DFT results

cubic Al3Sc (Pm-3m, #221), indium-for-scandium substitution by PBEsol on r2SCAN geometries (remark: not checked against measurements) → solution energy (against bulk In and bulk Sc) 3.46 eV
CH3C(CH)OH* on Al-terminated RuAl(100) by rev-vdW-DF2 (remark: some starts fell apart, so it may be short-lived) → net Bader charge on the adsorbate -0.93 e, work function change on adsorption (one adsorbate per 1.07 nm²) -0.50 eV, highest harmonic wavenumber of the adsorbate 3607 cm-1
SiHCl3 on the bare cobalt (0001) surface, 1.19 intact molecules per nm² by r2SCAN+rVV10 (remark: at best metastable, as a reacted form is lower in r2SCAN+rVV10) → net Bader charge on the adsorbate -0.04 e, work function change on adsorption -0.88 eV, magnitude of the adsorbate's Hirshfeld spin moment 0.04 μB
a Si dangling bond (backed by three C) with added H near the interface of SiO2 on 4H-SiC(1-100), 0.4 Å into the 4H-SiC from interface 2 by HISS (remark: one site in one model; a lower structure may be missing; the same calculation in HSE06 missed its lab check) → passivation reaction energy (negative if exothermic) exchanging atoms with H2 molecules (Fermi level at mid-gap of 4H-SiC) -0.68 eV
Ru(0001), with a quarter layer of O in hcp hollows (2×2), surface Ru atom (bonded to O and 9 Ru, and to I of the adsorbate; 1.1 Å below the adsorbate-free surface's top heavy atom; one of 4 alike) beside reacted SiI4 (split into ISi (on O and Ru) and 3 × I (on Ru)), coverage 0.99 per nm² by RPBE ΔSCF on r2SCAN+rVV10 geometries (remark: its lab check passed, but had no case like this; other products may be lower) → core-level Ru 3d5/2 binding energy (from the Fermi level, calibrated to one measured line) 280.02 eV, core-level Ru 3d5/2 binding-energy shift (relative to the substrate's own line) 0.03 eV
polar orthorhombic HfO2 containing Si on 3.12% of cation sites and uncompensated V_O on 3.12% of O sites, no applied stress, one quasirandom Hf31SiO62 supercell, single-domain homogeneous reversal, Pbcm-mediated, O crossing from one side of the cation planes to the other by PBEsol (remark: the same calculation in r2SCAN+rVV10 missed its lab check; real films switch at far lower fields) → intrinsic coercive field from the path's steepest slope (forward) 18.1 MV/cm, intrinsic coercive field from the path's steepest slope (backward) 17.6 MV/cm
monoclinic Ga2O3, germanium-for-gallium substitution neighboring hydrogen at an interstitial site, energetically preferred configuration in each charge state by DD-r2SCAN (remark: not checked against measurements) → lowest principal value of the elastic dipole (positive if it expands the crystal) (charge 0) -1.0 eV, middle principal value of the elastic dipole (positive if it expands the crystal) (charge 0) 5.4 eV, highest principal value of the elastic dipole (positive if it expands the crystal) (charge 0) 7.7 eV
wurtzite AlN with Si on 2.08% of the cation sites and C on 2.08% of the anion sites, stress-free, one quasi-random Al47SiCN47 cell by HSE06 → static permittivity perpendicular to c (at fixed strain) 7.80, static permittivity along c (at fixed strain) 9.26